## ordered Ge0.75Si0.25 [P3m1], ε = -1.5% along [0001], all other strain components zero
PET-MAD-S 1.6 (machine-learned potential) results
strain-induced change in total energy: 2.518 meV per atom
axial stress under uniaxial loading (tensile positive): -2.475 GPa